Simulation summary

At the vdW-DF-C09 level, Y2ScAl2InN6 (space group C2/m) (remark: doubtful: it includes the strain energy of another functional's geometry) shows an Y2Sc3InN6–Y2Al3InN6 mixing energy (C2/m endmembers as reference) of 49.30 meV per atom.